{"formula": "Ag(100)|NiO|MgO|NiO", "xc": "PBE+U", "work function [eV]": 3.65, "E_ordering [meV]": 83.9, "film stress [N/m]": -1.57, "interfacial work of separation [J m⁻²]": 0.483}
{"formula": "Ag(100)|NiO|NiO at −0.6% strain", "xc": "PBE+U", "work function [eV]": 3.61, "E_ordering [meV]": 59.1, "film stress [N/m]": -1.84, "interfacial work of separation [J m⁻²]": 0.428}
{"formula": "Pd(100)|MgO|NiO|MgO", "xc": "VASP (PBE+U)", "work function [eV]": 3.39, "E_ordering [meV]": 77.9, "interfacial work of separation [J m⁻²]": 0.684}